First-principles data

amorphous In-Ga-Zn-O (In:Ga:Zn = 2:3:1), O atom (bonded to 1 In and 3 Ga; 3.85 Å from the defect) at interstitial H (charge -1; as a hydroxyl; nearest metals Zn at 2.3 Å, Ga at 2.5 Å, In at 2.7 Å, In at 3.0 Å and Ga at 3.1 Å) | DFT (r2SCAN) (remark: not checked against measurements; a learned potential made the glass; it may ionize in a larger cell; metals trap two of the electrons, and in HSE06 such forms are almost never as stable as charge +1; includes a lasting rearrangement of the glass; without the cell's charged background, about 0.2 eV higher per unit of positive charge; with the core hole its sign may differ) | O 1s binding energy shift in the initial-state approximation, relative to the O mean in the pristine film: 0.72 eV | defect-induced initial-state shift in the O 1s binding energy of the same atom: 0.28 eV
amorphous In-Ga-Zn-O (In:Ga:Zn = 3:2:1), O atom (bonded to 1 In and 2 Ga; to 2 In and 2 Ga without the defect; 2.50 Å from the defect) at an O vacancy (charge +2; the missing O was bonded to 3 In; nearest metals In at 2.0 Å, In at 2.3 Å, In at 2.4 Å, Ga at 3.1 Å and Ga at 3.4 Å) | DFT (r2SCAN) (remark: not checked against measurements; a learned potential made the glass; without the cell's charged background, about 0.2 eV higher per unit of positive charge; with the core hole its sign may differ) | O 1s binding energy shift in the initial-state approximation, relative to the O mean in the pristine film: 0.07 eV | defect-induced initial-state shift in the O 1s binding energy of the same atom: -0.26 eV
amorphous InGaO_x (In/Ga = 2/1), O atom (bonded to 2 In and 1 Ga; 3.56 Å from the defect) at an O vacancy holding one H (charge +1; as H on metal; the missing O was bonded to 3 In and 1 Ga; nearest metals In at 2.2 Å, In at 2.2 Å, In at 2.2 Å, Ga at 2.3 Å and Ga at 4.0 Å) | DFT (r2SCAN) (remark: not checked against measurements; a learned potential made the glass; without the cell's charged background, about 0.2 eV higher per unit of positive charge; with the core hole its sign may differ) | O 1s binding energy shift in the initial-state approximation, relative to the O mean in the pristine film: 0.40 eV | defect-induced initial-state shift in the O 1s binding energy of the same atom: 0.18 eV
a-Ga2O3, O atom (bonded to 3 Ga; 2.82 Å from the defect) at an O vacancy with one H 3.0 Å away (charge -1; as H on metal; the missing O was bonded to 3 Ga; the metals nearest to the vacant site are Ga at 1.5 Å, Ga at 1.8 Å, Ga at 2.3 Å, Ga at 3.2 Å and Ga at 3.5 Å) | DFT (r2SCAN) (remark: not checked against measurements; a learned potential made the glass; metals trap two of the electrons; without the cell's charged background, about 0.2 eV higher per unit of positive charge; with the core hole its sign may differ) | O 1s binding energy shift in the initial-state approximation, relative to the O mean in the pristine film: 0.41 eV | defect-induced initial-state shift in the O 1s binding energy of the same atom: -0.07 eV
amorphous GaZnO_x (Ga/Zn = 1/5), O atom (bonded to 4 Zn; 3.15 Å from the defect) at an O vacancy (charge +2; the missing O was bonded to 1 Ga and 2 Zn; nearest metals Zn at 2.2 Å, Zn at 2.3 Å, Ga at 2.7 Å, Ga at 3.1 Å and Zn at 3.3 Å) | DFT (r2SCAN) (remark: not checked against measurements; a learned potential made the glass; includes a lasting rearrangement of the glass; without the cell's charged background, about 0.2 eV higher per unit of positive charge; with the core hole its sign may differ) | O 1s binding energy shift in the initial-state approximation, relative to the O mean in the pristine film: 0.20 eV | defect-induced initial-state shift in the O 1s binding energy of the same atom: 0.32 eV
amorphous In-Zn oxide (In:Zn = 1:5), O atom (bonded to 2 In and 1 Zn; 3.28 Å from the defect) at two interstitial H from a split H2 (charge 0; as one H on metal and a hydroxyl; the metals nearest to either H are Zn at 1.7 Å, Zn at 1.7 Å, Zn at 2.3 Å, Zn at 2.4 Å and Zn at 2.6 Å) | DFT (r2SCAN) (remark: not checked against measurements; a learned potential made the glass; with the core hole its sign may differ) | O 1s binding energy shift in the initial-state approximation, relative to the O mean in the pristine film: -0.42 eV | defect-induced initial-state shift in the O 1s binding energy of the same atom: -0.14 eV
amorphous GaZnO_x (Ga/Zn = 1/2), O atom (bonded to 1 Ga and 3 Zn; 3.99 Å from the defect) (the lower in shift of 2 such) at an O vacancy (charge +2; the missing O was bonded to 2 Ga and 1 Zn; nearest metals Zn at 2.8 Å, Ga at 2.9 Å, Ga at 3.0 Å, Zn at 3.0 Å and Ga at 3.3 Å) | DFT (r2SCAN) (remark: not checked against measurements; a learned potential made the glass; includes a lasting rearrangement of the glass; without the cell's charged background, about 0.2 eV higher per unit of positive charge; with the core hole its sign may differ) | O 1s binding energy shift in the initial-state approximation, relative to the O mean in the pristine film: 0.36 eV | defect-induced initial-state shift in the O 1s binding energy of the same atom: 0.06 eV
amorphous In-Ga-Zn-O (In:Ga:Zn = 5:1:6), O atom (bonded to 2 In and 2 Zn; 3.48 Å from the defect) at an O vacancy holding one H (charge -1; as H on metal; the missing O was bonded to 2 In and 2 Zn; nearest metals Zn at 1.8 Å, In at 1.9 Å, In at 1.9 Å, Zn at 2.5 Å and Zn at 3.1 Å) | DFT (r2SCAN) (remark: not checked against measurements; a learned potential made the glass; the structure isn't a minimum in HSE06; metals trap two of the electrons, and in HSE06 such forms are almost never as stable as charge +1; without the cell's charged background, about 0.2 eV higher per unit of positive charge; with the core hole its sign may differ) | O 1s binding energy shift in the initial-state approximation, relative to the O mean in the pristine film: -0.38 eV | defect-induced initial-state shift in the O 1s binding energy of the same atom: -0.12 eV
amorphous InGaO_x (In/Ga = 1/1), O atom (bonded to 2 In and 1 Ga; 3.39 Å from the defect) at an O vacancy holding one H (charge +1; as H on metal; the missing O was bonded to 3 In and 1 Ga; nearest metals In at 2.0 Å, In at 2.1 Å, Ga at 2.4 Å, In at 2.6 Å and In at 3.8 Å) | DFT (r2SCAN) (remark: not checked against measurements; a learned potential made the glass; without the cell's charged background, about 0.2 eV higher per unit of positive charge; with the core hole its sign may differ) | O 1s binding energy shift in the initial-state approximation, relative to the O mean in the pristine film: -0.24 eV | defect-induced initial-state shift in the O 1s binding energy of the same atom: -0.07 eV
amorphous Ga-Zn oxide (Ga:Zn = 5:1), O atom (neighbours Ga at 1.83 Å (which has 4 O), Ga at 1.90 Å (4 O), Zn at 1.95 Å (4 O)), defect-free, quenched sample 7 | DFT (r2SCAN) (remark: not checked against measurements; a learned potential made the glass) | O 1s binding energy shift in the initial-state approximation, relative to the O mean in the pristine film: -0.13 eV
a-InGaZnO4 obtained at a quenching rate of 3 K ps⁻¹, O atom (bonded to 1 In, 1 Ga and 2 Zn; 2.50 Å from the defect) at an O vacancy with one H 2.4 Å away (charge -1; as H on metal; the missing O was bonded to 2 Ga and 1 Zn; the metals nearest to the vacant site are Zn at 1.4 Å, Ga at 1.4 Å, Ga at 2.0 Å, Zn at 3.4 Å and Zn at 3.7 Å) | DFT (r2SCAN) (remark: not checked against measurements; a learned potential made the glass; it may ionize in a larger cell; metals trap two of the electrons, and in HSE06 such forms are almost never as stable as charge +1; without the cell's charged background, about 0.2 eV higher per unit of positive charge; with the core hole its sign may differ) | O 1s binding energy shift in the initial-state approximation, relative to the O mean in the pristine film: -0.04 eV | defect-induced initial-state shift in the O 1s binding energy of the same atom: -0.45 eV
amorphous In-Zn oxide (In:Zn = 2:1), O atom (bonded to 4 In; 3.46 Å from the defect) (the higher in shift of 2 such) at an O vacancy (charge 0; the missing O was bonded to 2 In and 1 Zn; nearest metals In at 1.5 Å, In at 1.9 Å, Zn at 2.1 Å, Zn at 3.6 Å and In at 3.6 Å) | DFT (r2SCAN) (remark: not checked against measurements; a learned potential made the glass; includes a lasting rearrangement of the glass; with the core hole its sign may differ) | O 1s binding energy shift in the initial-state approximation, relative to the O mean in the pristine film: 0.38 eV | defect-induced initial-state shift in the O 1s binding energy of the same atom: -0.10 eV
amorphous In-Ga-Zn-O (In:Ga:Zn = 1:4:1), O atom (bonded to 1 In, 1 Ga and 2 Zn; 3.13 Å from the defect) at interstitial H (charge -1; as a hydroxyl; nearest metals Ga at 2.4 Å, Ga at 2.6 Å, Zn at 2.7 Å, Ga at 2.8 Å and In at 3.0 Å) | DFT (r2SCAN) (remark: not checked against measurements; a learned potential made the glass; it may ionize in a larger cell; metals trap two of the electrons, and in HSE06 such forms are almost never as stable as charge +1; without the cell's charged background, about 0.2 eV higher per unit of positive charge; with the core hole its sign may differ) | O 1s binding energy shift in the initial-state approximation, relative to the O mean in the pristine film: -0.01 eV | defect-induced initial-state shift in the O 1s binding energy of the same atom: -0.01 eV
amorphous GaZnO_x (Ga/Zn = 2/1), O vacancy holding one H (charge -1; with two electrons trapped on metals) | DFT (r2SCAN) (remark: not checked against measurements; a learned potential made the glass; without the cell's charged background, about 0.2 eV higher per unit of positive charge; with the core hole its sign may differ; some sites may ionize in a larger cell; some sites include a lasting rearrangement of the glass) | initial-state O 1s binding energy shift (averaged over O atoms within 4 Å of the defect, relative to the same atoms in the defect-free structure, mean of 26 sites): -0.10 eV | minimum over 26 defect sites of the mean initial-state O 1s core-level binding-energy shift of O atoms within 4 Å of the defect, relative to the same atoms without the defect: -0.25 eV | initial-state O 1s ⟨E_B(with defect) − E_B(without defect)⟩ over the same O atoms within 4 Å of the defect (maximum of 26 sites): 0.19 eV
amorphous GaZnO_x (Ga/Zn = 1/1), O atom (bonded to 2 Ga and 2 Zn; 3.83 Å from the defect) at an O vacancy with one H 2.4 Å away (charge -1; as H on metal; the missing O was bonded to 1 Ga and 2 Zn; the metals nearest to the vacant site are Ga at 1.4 Å, Zn at 1.6 Å, Zn at 1.7 Å, Ga at 3.3 Å and Ga at 3.4 Å) | DFT (r2SCAN) (remark: not checked against measurements; a learned potential made the glass; metals trap two of the electrons; without the cell's charged background, about 0.2 eV higher per unit of positive charge; with the core hole its sign may differ) | O 1s binding energy shift in the initial-state approximation, relative to the O mean in the pristine film: 0.11 eV | defect-induced initial-state shift in the O 1s binding energy of the same atom: -0.30 eV
amorphous InZnO_x (In/Zn = 5/1), O atom (bonded to 3 In and 1 Zn; 2.78 Å from the defect) at an O vacancy holding one H (charge -1; as H on metal; the missing O was bonded to 3 In; nearest metals In at 1.7 Å, In at 2.0 Å, In at 2.3 Å, In at 2.9 Å and Zn at 3.4 Å) | DFT (r2SCAN) (remark: not checked against measurements; a learned potential made the glass; the structure isn't a minimum in HSE06; it may ionize in a larger cell; metals trap two of the electrons, and in HSE06 such forms are almost never as stable as charge +1; without the cell's charged background, about 0.2 eV higher per unit of positive charge; with the core hole its sign may differ) | O 1s binding energy shift in the initial-state approximation, relative to the O mean in the pristine film: 0.31 eV | defect-induced initial-state shift in the O 1s binding energy of the same atom: 0.05 eV
amorphous In-Ga oxide (In:Ga = 1:2), O atom (bonded to 2 Ga; 1.65 Å from the defect) at interstitial H (charge +1; as a hydroxyl; nearest metals Ga at 2.4 Å, In at 2.8 Å, Ga at 2.8 Å, In at 3.0 Å and Ga at 3.1 Å) | DFT (r2SCAN) (remark: not checked against measurements; a learned potential made the glass; without the cell's charged background, about 0.2 eV higher per unit of positive charge; with the core hole its sign may differ) | O 1s binding energy shift in the initial-state approximation, relative to the O mean in the pristine film: -0.41 eV | defect-induced initial-state shift in the O 1s binding energy of the same atom: 0.56 eV
amorphous In-Ga-Zn-O (In:Ga:Zn = 3:1:1), O atom (bonded to 2 In and 2 Zn; 3.79 Å from the defect) at an O vacancy holding one H (charge -1; as H on metal; the missing O was bonded to 2 In, 1 Ga and 1 Zn; nearest metals Zn at 2.0 Å, Ga at 2.1 Å, In at 2.3 Å, In at 2.5 Å and In at 3.2 Å) | DFT (r2SCAN) (remark: not checked against measurements; a learned potential made the glass; it may ionize in a larger cell; metals trap two of the electrons, and in HSE06 such forms are almost never as stable as charge +1; without the cell's charged background, about 0.2 eV higher per unit of positive charge; with the core hole its sign may differ) | O 1s binding energy shift in the initial-state approximation, relative to the O mean in the pristine film: 0.04 eV | defect-induced initial-state shift in the O 1s binding energy of the same atom: -0.03 eV